Relaxed structures from a DFT study of these cases:
- a 2-atom Ni cluster on θ-TaN(0001), with a full layer of NH in the places of the next N
- a single Ni adatom on θ-TaN(0001), with a full layer of NH in the places of the next N
- a 3-atom Ni cluster on θ-TaN(0001), with a full layer of NH in the places of the next N
- a 4-atom Ni cluster on θ-TaN(0001), with a full layer of NH in the places of the next N
- a 5-atom Ni cluster on θ-TaN(0001), with a full layer of NH in the places of the next N
- a 6-atom Ni cluster on θ-TaN(0001), with a full layer of NH in the places of the next N

They can include metastable forms and reference structures, such as a clean host or a free molecule. Learned potentials proposed many of the starting structures, and made any amorphous part.

A slab (H12N48Ni4Ta48, net moment 2.8 μB), relaxed in PBEsol with the first 36 atoms held:
112
Lattice="10.1499 0 0 -5.0749 8.79 0 0 0 29.4" pbc="T T F"
Ta 0 0 2
Ta 5.075 0 2
Ta 2.537 1.465 2
Ta 7.612 1.465 2
Ta 0 2.93 2
Ta 5.075 2.93 2
Ta -2.538 4.395 2
Ta 2.537 4.395 2
Ta 0 5.86 2
Ta 5.075 5.86 2
Ta -2.538 7.325 2
Ta 2.537 7.325 2
N 3.383 0 3.44
N 8.458 0 3.44
N 0.846 1.465 3.44
N 5.921 1.465 3.44
N -1.692 2.93 3.44
N 3.383 2.93 3.44
N 0.846 4.395 3.44
N 5.921 4.395 3.44
N -1.692 5.86 3.44
N 3.383 5.86 3.44
N -4.229 7.325 3.44
N 0.846 7.325 3.44
Ta 0 0 4.88
Ta 5.075 0 4.88
Ta 2.537 1.465 4.88
Ta 7.612 1.465 4.88
Ta 0 2.93 4.88
Ta 5.075 2.93 4.88
Ta -2.538 4.395 4.88
Ta 2.537 4.395 4.88
Ta 0 5.86 4.88
Ta 5.075 5.86 4.88
Ta -2.538 7.325 4.88
Ta 2.537 7.325 4.88
N 8.461 0 6.317
N 0.841 1.463 6.311
N 5.926 1.465 6.306
N -1.692 2.93 6.313
N 3.38 2.934 6.306
N 0.846 4.395 6.313
N 5.922 4.4 6.312
N -1.692 5.86 6.313
N 3.382 5.862 6.317
N 0.85 7.321 6.311
N 5.919 7.323 6.317
N -1.694 8.786 6.306
Ta 2.535 1.465 7.741
Ta 5.076 2.932 7.74
Ta 0.001 8.788 7.741
Ta 7.618 1.464 7.761
Ta -0.002 2.931 7.758
Ta -2.536 4.396 7.758
Ta 2.535 4.401 7.761
Ta 0 5.858 7.758
Ta 5.072 5.862 7.768
Ta -2.541 7.32 7.761
Ta 2.541 7.327 7.768
Ta 5.074 8.786 7.768
N 3.388 0.002 9.142
N 5.917 1.468 9.142
N 3.382 2.926 9.142
N 8.473 0.008 9.189
N 0.845 1.467 9.157
N 8.453 2.925 9.176
N 0.853 4.393 9.175
N 5.923 4.395 9.158
N -1.694 5.867 9.176
N 3.369 5.87 9.189
N 0.844 7.323 9.157
N 5.92 7.308 9.189
Ta 0.106 0.001 10.646
Ta 5.07 0.01 10.575
Ta 2.549 1.466 10.575
Ta 7.584 1.472 10.642
Ta 0.006 2.944 10.623
Ta 5.069 2.921 10.574
Ta -2.528 4.383 10.623
Ta 2.545 4.368 10.642
Ta 5.023 5.768 10.647
Ta -0.014 5.857 10.622
Ta -2.517 7.346 10.642
Ta 2.483 7.417 10.647
N 3.423 0.032 11.83
N 5.873 1.484 11.829
N 3.391 2.881 11.83
N 0.891 1.562 11.93
N -1.679 2.947 11.939
N 5.983 4.307 11.93
N 0.826 4.396 11.938
N -1.682 5.842 11.939
N 0.739 7.314 11.93
N 3.678 5.509 12.31
N -4.071 7.753 12.308
N 2.925 8.715 12.312
Ni 9.239 1.203 12.576
Ni 1.95 5.936 12.579
Ni 6.575 6.044 12.578
Ni 4.224 7.33 12.636
H 1.422 1.635 12.807
H 5.78 3.809 12.806
H 0.405 7.739 12.803
H 3.449 0.056 12.851
H 5.84 1.497 12.851
H 3.399 2.847 12.851
H -1.856 3.309 12.885
H 0.603 4.063 12.885
H -1.28 5.819 12.885
H 4.063 4.868 13.012
H -3.705 8.407 13.008
H 2.177 8.706 13.013

A slab (H12N48Ni4Ta48, net moment 2.4 μB), relaxed in PBEsol with the first 36 atoms held:
112
Lattice="10.1499 0 0 -5.0749 8.79 0 0 0 29.4" pbc="T T F"
Ta 0 0 2
Ta 5.075 0 2
Ta 2.537 1.465 2
Ta 7.612 1.465 2
Ta 0 2.93 2
Ta 5.075 2.93 2
Ta -2.538 4.395 2
Ta 2.537 4.395 2
Ta 0 5.86 2
Ta 5.075 5.86 2
Ta -2.538 7.325 2
Ta 2.537 7.325 2
N 3.383 0 3.44
N 8.458 0 3.44
N 0.846 1.465 3.44
N 5.921 1.465 3.44
N -1.692 2.93 3.44
N 3.383 2.93 3.44
N 0.846 4.395 3.44
N 5.921 4.395 3.44
N -1.692 5.86 3.44
N 3.383 5.86 3.44
N -4.229 7.325 3.44
N 0.846 7.325 3.44
Ta 0 0 4.88
Ta 5.075 0 4.88
Ta 2.537 1.465 4.88
Ta 7.612 1.465 4.88
Ta 0 2.93 4.88
Ta 5.075 2.93 4.88
Ta -2.538 4.395 4.88
Ta 2.537 4.395 4.88
Ta 0 5.86 4.88
Ta 5.075 5.86 4.88
Ta -2.538 7.325 4.88
Ta 2.537 7.325 4.88
N 3.383 -0.001 6.307
N 8.458 0 6.314
N 0.845 1.463 6.311
N 5.921 1.465 6.308
N 3.381 2.93 6.309
N 8.457 2.931 6.309
N 0.846 4.395 6.308
N 5.919 4.397 6.31
N -1.691 5.86 6.31
N 3.384 5.861 6.312
N 0.85 7.325 6.311
N 5.919 7.325 6.31
Ta -2.538 7.323 7.748
Ta 2.536 1.461 7.755
Ta 7.612 1.464 7.756
Ta -0.003 2.931 7.756
Ta 5.072 2.93 7.753
Ta 2.538 4.396 7.755
Ta 7.61 4.397 7.757
Ta 0.003 5.861 7.755
Ta 5.074 5.863 7.761
Ta 2.541 7.327 7.766
Ta 0.001 8.789 7.752
Ta 5.075 8.788 7.761
N -1.681 8.785 9.143
N 8.457 0 9.169
N 0.846 1.458 9.164
N 5.908 1.464 9.162
N 3.378 2.924 9.154
N 8.446 2.936 9.162
N 0.85 4.394 9.157
N 5.912 4.395 9.163
N -1.686 5.86 9.152
N 3.39 5.865 9.179
N 0.861 7.335 9.169
N 5.916 7.321 9.161
Ta -0.004 0.024 10.634
Ta 5.079 0.005 10.624
Ta 2.543 1.463 10.63
Ta 7.599 1.482 10.608
Ta -0.006 2.934 10.61
Ta 5.052 2.93 10.602
Ta 2.527 4.386 10.608
Ta 7.602 4.39 10.627
Ta 5.069 5.843 10.636
Ta 0.021 5.864 10.612
Ta -2.507 7.315 10.612
Ta 2.528 7.339 10.647
N 0.84 1.494 11.846
N 5.927 1.501 11.847
N 3.377 2.94 11.85
N 8.457 2.928 11.848
N 0.848 4.388 11.844
N -1.64 5.809 11.832
N 3.342 0.011 11.866
N 8.439 0.048 11.947
N 3.332 5.849 11.946
N -4.117 7.393 11.911
N 5.937 4.38 11.952
N 0.804 7.314 11.968
Ni 4.337 7.328 12.678
H 8.222 0.505 12.844
H 5.703 3.764 12.753
H 3.111 5.356 12.823
H 1.373 7.114 12.812
H 0.852 1.472 12.867
H 5.882 1.465 12.873
H 3.344 2.855 12.868
H -1.69 2.971 12.868
H 0.812 4.377 12.864
H -1.533 5.87 12.852
Ni 6.182 5.886 13.118
Ni -0.519 8.2 13.142
Ni -2.807 7.904 13.185
H -3.513 6.901 14.281
H -1.647 8.254 14.295

A slab (H12N48Ni4Ta48, net moment 6.3 μB), relaxed in r2SCAN+rVV10 with the first 36 atoms held:
112
Lattice="10.1499 0 0 -5.0749 8.79 0 0 0 29.4" pbc="T T F"
Ta 0 0 2
Ta 5.075 0 2
Ta 2.537 1.465 2
Ta 7.612 1.465 2
Ta 0 2.93 2
Ta 5.075 2.93 2
Ta -2.538 4.395 2
Ta 2.537 4.395 2
Ta 0 5.86 2
Ta 5.075 5.86 2
Ta -2.538 7.325 2
Ta 2.537 7.325 2
N 3.383 0 3.44
N 8.458 0 3.44
N 0.846 1.465 3.44
N 5.921 1.465 3.44
N -1.692 2.93 3.44
N 3.383 2.93 3.44
N 0.846 4.395 3.44
N 5.921 4.395 3.44
N -1.692 5.86 3.44
N 3.383 5.86 3.44
N -4.229 7.325 3.44
N 0.846 7.325 3.44
Ta 0 0 4.88
Ta 5.075 0 4.88
Ta 2.537 1.465 4.88
Ta 7.612 1.465 4.88
Ta 0 2.93 4.88
Ta 5.075 2.93 4.88
Ta -2.538 4.395 4.88
Ta 2.537 4.395 4.88
Ta 0 5.86 4.88
Ta 5.075 5.86 4.88
Ta -2.538 7.325 4.88
Ta 2.537 7.325 4.88
N 8.461 0.002 6.316
N 0.846 1.463 6.318
N 5.921 1.462 6.319
N -1.691 2.929 6.314
N 3.383 2.93 6.317
N 0.848 4.397 6.319
N 5.918 4.397 6.317
N -1.693 5.864 6.318
N 3.387 5.857 6.317
N -4.23 7.326 6.324
N 0.842 7.326 6.316
N -1.693 8.788 6.32
Ta 2.539 7.324 7.744
Ta 0.004 -0.001 7.777
Ta 2.537 1.463 7.768
Ta 7.613 1.466 7.767
Ta 0.002 2.934 7.761
Ta 5.076 2.926 7.764
Ta 2.54 4.394 7.771
Ta 7.61 4.396 7.761
Ta -0.003 5.863 7.77
Ta 5.077 5.86 7.781
Ta -2.544 7.327 7.781
Ta -0.005 8.789 7.774
N 8.459 0.005 9.162
N 5.932 1.448 9.192
N 0.838 1.472 9.184
N -1.685 2.929 9.17
N 3.387 2.93 9.182
N 0.852 4.408 9.188
N 5.913 4.385 9.175
N -1.695 5.873 9.185
N 3.392 5.855 9.177
N 0.843 7.33 9.173
N 5.912 7.33 9.223
N -1.694 8.776 9.199
Ta 2.538 7.319 10.533
Ta 2.545 1.484 10.638
Ta 5.086 2.894 10.622
Ta 0.011 2.965 10.61
Ta -2.534 4.391 10.613
Ta -0.045 0.086 10.683
Ta 7.639 1.478 10.671
Ta 2.566 4.385 10.681
Ta 5.081 5.81 10.7
Ta -0.016 5.873 10.673
Ta -2.554 7.304 10.675
Ta -0.023 8.769 10.675
N 3.406 2.893 11.878
N -1.675 2.978 11.86
N 5.962 4.306 11.86
N -1.711 5.822 11.879
N 3.329 0.044 11.986
N 5.941 1.428 11.978
N 0.895 1.575 11.954
N 0.846 4.411 11.96
N 5.916 6.961 12.329
N 0.458 7.345 12.317
N 8.718 0.369 12.397
N 3.625 5.51 12.356
Ni 1.876 6.126 12.6
Ni 1.905 8.54 12.596
Ni 4.005 7.34 12.655
Ni -3.579 8.63 12.689
H 3.779 0.195 12.886
H 5.755 1.788 12.911
H 0.732 2.005 12.861
H 3.365 2.856 12.889
H -1.715 3.034 12.871
H 0.639 4.165 12.926
H 6.003 4.259 12.872
H -1.703 5.772 12.89
H 6.203 6.299 13.049
H -0.258 7.313 13.04
H 9.026 1.03 13.104
H 3.99 4.88 13.066

A slab (H12N48Ni4Ta48, net moment 0.2 μB), relaxed in RPBE with the first 36 atoms held:
112
Lattice="10.1499 0 0 -5.0749 8.79 0 0 0 29.4" pbc="T T F"
Ta 0 0 2
Ta 5.075 0 2
Ta 2.537 1.465 2
Ta 7.612 1.465 2
Ta 0 2.93 2
Ta 5.075 2.93 2
Ta -2.538 4.395 2
Ta 2.537 4.395 2
Ta 0 5.86 2
Ta 5.075 5.86 2
Ta -2.538 7.325 2
Ta 2.537 7.325 2
N 3.383 0 3.44
N 8.458 0 3.44
N 0.846 1.465 3.44
N 5.921 1.465 3.44
N -1.692 2.93 3.44
N 3.383 2.93 3.44
N 0.846 4.395 3.44
N 5.921 4.395 3.44
N -1.692 5.86 3.44
N 3.383 5.86 3.44
N -4.229 7.325 3.44
N 0.846 7.325 3.44
Ta 0 0 4.88
Ta 5.075 0 4.88
Ta 2.537 1.465 4.88
Ta 7.612 1.465 4.88
Ta 0 2.93 4.88
Ta 5.075 2.93 4.88
Ta -2.538 4.395 4.88
Ta 2.537 4.395 4.88
Ta 0 5.86 4.88
Ta 5.075 5.86 4.88
Ta -2.538 7.325 4.88
Ta 2.537 7.325 4.88
N 8.461 0.002 6.337
N 0.846 1.464 6.339
N 5.921 1.463 6.339
N -1.691 2.93 6.335
N 3.382 2.929 6.338
N 0.848 4.397 6.34
N 5.918 4.397 6.338
N -1.692 5.863 6.339
N 3.387 5.857 6.338
N -4.23 7.326 6.345
N 0.843 7.326 6.336
N -1.693 8.789 6.341
Ta 0.004 0 7.82
Ta 2.537 1.463 7.813
Ta 7.613 1.467 7.809
Ta 0.003 2.934 7.806
Ta 5.075 2.927 7.807
Ta 2.54 4.394 7.816
Ta 7.611 4.396 7.804
Ta -0.001 5.862 7.814
Ta 5.078 5.861 7.827
Ta -2.543 7.326 7.821
Ta 2.539 7.324 7.785
Ta -0.003 8.788 7.815
N 8.456 0.002 9.217
N 0.834 1.471 9.249
N -1.685 2.928 9.235
N 3.384 2.933 9.247
N 5.912 4.389 9.242
N -1.692 5.872 9.244
N 3.391 5.86 9.236
N 0.849 7.327 9.227
N 5.93 1.448 9.253
N 0.854 4.41 9.255
N 5.916 7.331 9.287
N -1.692 8.773 9.263
Ta 2.55 7.325 10.62
Ta 2.538 1.479 10.727
Ta 5.081 2.897 10.699
Ta 0.01 2.965 10.695
Ta -2.537 4.393 10.692
Ta 10.102 0.076 10.777
Ta 7.636 1.469 10.762
Ta 2.57 4.395 10.779
Ta 5.08 5.825 10.814
Ta -0.009 5.883 10.767
Ta -2.546 7.314 10.751
Ta -0.007 8.764 10.764
N 3.404 2.886 11.982
N -1.677 2.983 11.963
N 5.96 4.3 11.963
N -1.718 5.822 11.974
N 3.371 0.063 12.066
N 5.93 1.451 12.078
N 0.886 1.56 12.055
N 0.84 4.41 12.082
N 8.683 0.372 12.496
N 3.589 5.471 12.534
N 5.875 6.912 12.543
N 0.417 7.325 12.503
Ni 1.838 6.11 12.744
Ni 1.855 8.527 12.738
Ni 3.99 7.308 12.799
Ni -3.552 8.545 12.779
H 3.741 0.202 13.01
H 5.755 1.786 13.028
H 0.749 1.926 13
H 3.381 2.843 12.999
H -1.71 3.037 12.98
H 0.626 4.134 13.044
H 6.013 4.236 12.979
H -1.725 5.777 12.99
H 9.004 1.008 13.227
H -0.308 7.3 13.226
H 3.953 4.844 13.256
H 6.168 6.253 13.274

A slab (H12N48Ni5Ta48, net moment 3.1 μB), relaxed in PBEsol with the first 36 atoms held:
113
Lattice="10.1499 0 0 -5.0749 8.79 0 0 0 29.4" pbc="T T F"
Ta 0 0 2
Ta 5.075 0 2
Ta 2.537 1.465 2
Ta 7.612 1.465 2
Ta 0 2.93 2
Ta 5.075 2.93 2
Ta -2.538 4.395 2
Ta 2.537 4.395 2
Ta 0 5.86 2
Ta 5.075 5.86 2
Ta -2.538 7.325 2
Ta 2.537 7.325 2
N 3.383 0 3.44
N 8.458 0 3.44
N 0.846 1.465 3.44
N 5.921 1.465 3.44
N -1.692 2.93 3.44
N 3.383 2.93 3.44
N 0.846 4.395 3.44
N 5.921 4.395 3.44
N -1.692 5.86 3.44
N 3.383 5.86 3.44
N -4.229 7.325 3.44
N 0.846 7.325 3.44
Ta 0 0 4.88
Ta 5.075 0 4.88
Ta 2.537 1.465 4.88
Ta 7.612 1.465 4.88
Ta 0 2.93 4.88
Ta 5.075 2.93 4.88
Ta -2.538 4.395 4.88
Ta 2.537 4.395 4.88
Ta 0 5.86 4.88
Ta 5.075 5.86 4.88
Ta -2.538 7.325 4.88
Ta 2.537 7.325 4.88
N 3.385 0.001 6.31
N 8.459 0.003 6.308
N 0.847 1.466 6.313
N 5.922 1.466 6.311
N -1.691 2.93 6.313
N 3.383 2.929 6.311
N 0.844 4.39 6.313
N 5.92 4.396 6.31
N -1.693 5.859 6.308
N 3.382 5.857 6.307
N -4.228 7.327 6.31
N 0.843 7.325 6.308
Ta 2.537 7.327 7.743
Ta 0 0.002 7.755
Ta 5.079 0.001 7.758
Ta 2.539 1.466 7.761
Ta 7.613 1.465 7.757
Ta -0.002 2.926 7.769
Ta 5.073 2.932 7.758
Ta -2.538 4.395 7.758
Ta 2.535 4.392 7.759
Ta -0.002 5.856 7.754
Ta 5.072 5.863 7.752
Ta -2.536 7.327 7.756
N 3.377 5.859 9.138
N 0.844 7.32 9.147
N 3.386 8.789 9.139
N 3.397 0.002 9.168
N 0.846 1.46 9.174
N 5.921 1.468 9.164
N 3.384 2.935 9.171
N 8.457 2.929 9.174
N 0.845 4.383 9.173
N 5.914 4.404 9.161
N -1.696 5.861 9.159
N -4.23 7.33 9.155
Ta 2.553 1.457 10.618
Ta 7.593 1.483 10.627
Ta 5.072 2.939 10.616
Ta 7.601 4.408 10.613
Ta -0.012 5.848 10.602
Ta 5.075 5.865 10.618
Ta -2.521 7.329 10.61
Ta 2.524 7.303 10.585
Ta -5.05 8.78 10.62
Ta 0.005 8.788 10.634
Ta -0.002 2.93 10.66
Ta 2.525 4.382 10.656
N 3.394 5.84 11.811
N -1.701 5.864 11.842
N 3.386 8.772 11.808
N 5.911 1.46 11.919
N 3.405 2.901 11.867
N -1.699 2.974 11.941
N 0.813 4.41 11.886
N 5.921 4.39 11.853
N 0.824 7.29 11.854
N 5.927 7.311 11.922
N -1.689 8.783 11.86
N 0.888 1.476 11.955
Ni 9.248 1.341 12.745
Ni 4.074 7.37 12.847
H 1.363 1.461 12.87
H 5.722 1.81 12.871
H 3.419 2.893 12.893
H 8.189 3.356 12.86
H 0.737 4.402 12.913
H 5.854 4.452 12.872
H -1.653 5.876 12.862
H 0.847 7.019 12.859
H -3.804 7.32 12.861
H -1.621 8.775 12.88
Ni 7.073 0.091 13.027
Ni 2.803 5.341 13.419
Ni 2.462 7.213 14.618
H 1.793 8.698 14.598
H 2.755 5.635 14.995

A slab (H12N48Ni6Ta48, net moment 3 μB), relaxed in PBEsol with the first 36 atoms held:
114
Lattice="10.1499 0 0 -5.0749 8.79 0 0 0 29.4" pbc="T T F"
Ta 0 0 2
Ta 5.075 0 2
Ta 2.537 1.465 2
Ta 7.612 1.465 2
Ta 0 2.93 2
Ta 5.075 2.93 2
Ta -2.538 4.395 2
Ta 2.537 4.395 2
Ta 0 5.86 2
Ta 5.075 5.86 2
Ta -2.538 7.325 2
Ta 2.537 7.325 2
N 3.383 0 3.44
N 8.458 0 3.44
N 0.846 1.465 3.44
N 5.921 1.465 3.44
N -1.692 2.93 3.44
N 3.383 2.93 3.44
N 0.846 4.395 3.44
N 5.921 4.395 3.44
N -1.692 5.86 3.44
N 3.383 5.86 3.44
N -4.229 7.325 3.44
N 0.846 7.325 3.44
Ta 0 0 4.88
Ta 5.075 0 4.88
Ta 2.537 1.465 4.88
Ta 7.612 1.465 4.88
Ta 0 2.93 4.88
Ta 5.075 2.93 4.88
Ta -2.538 4.395 4.88
Ta 2.537 4.395 4.88
Ta 0 5.86 4.88
Ta 5.075 5.86 4.88
Ta -2.538 7.325 4.88
Ta 2.537 7.325 4.88
N 3.382 0 6.308
N 8.459 0.002 6.307
N 0.846 1.466 6.309
N 5.921 1.467 6.309
N -1.692 2.93 6.312
N 3.383 2.931 6.309
N 0.844 4.394 6.311
N 5.923 4.396 6.311
N -1.692 5.857 6.311
N 3.384 5.859 6.308
N -4.228 7.324 6.309
N 0.844 7.323 6.307
Ta 5.075 0 7.748
Ta 2.534 7.326 7.745
Ta 0.001 -0.001 7.751
Ta 2.538 1.469 7.753
Ta 7.611 1.463 7.758
Ta -0.001 2.929 7.762
Ta 5.078 2.935 7.757
Ta -2.535 4.391 7.767
Ta 2.537 4.399 7.758
Ta -0.001 5.856 7.757
Ta 5.076 5.863 7.759
Ta -2.534 7.321 7.758
N 8.447 0.002 9.142
N 0.843 7.319 9.136
N 3.387 0.003 9.153
N 0.844 1.475 9.155
N 5.931 1.472 9.159
N 8.456 2.914 9.187
N 3.387 2.954 9.164
N 0.848 4.393 9.174
N 5.927 4.402 9.172
N -1.683 5.842 9.18
N 3.376 5.869 9.151
N -4.224 7.319 9.159
Ta 0.027 0.001 10.602
Ta 5.058 0.018 10.606
Ta 2.543 1.478 10.609
Ta 7.609 1.454 10.644
Ta -0.001 2.907 10.632
Ta 5.073 2.959 10.607
Ta -2.527 4.377 10.644
Ta 2.548 4.409 10.639
Ta -0.007 5.822 10.648
Ta 5.08 5.865 10.642
Ta -2.525 7.32 10.613
Ta 2.512 7.326 10.618
N 3.34 0.01 11.832
N 0.883 1.462 11.846
N 3.403 2.91 11.848
N -4.19 7.328 11.844
N 0.732 7.34 11.801
N 3.505 8.743 11.825
N 5.884 1.474 11.915
N 5.931 4.385 11.863
N -1.703 5.883 11.935
N 3.431 5.912 11.879
N -1.651 2.864 11.977
N 0.882 4.377 11.957
H 5.601 1.997 12.762
H 0.556 3.852 12.79
H 0.877 1.391 12.866
H 3.365 2.942 12.869
H -1.726 3.324 12.901
H 5.847 4.432 12.881
H -2.031 5.804 12.918
H -4.186 7.371 12.865
H -1.686 8.787 12.853
Ni 1.219 8.691 12.983
Ni 2.083 5.429 13.103
Ni 8.291 1.086 13.23
Ni 3.325 7.41 13.167
Ni -0.118 6.51 13.251
H 2.861 8.635 14.283
H 2.922 6.216 14.352
Ni 1.555 7.148 14.678
H -0.032 6.837 14.832
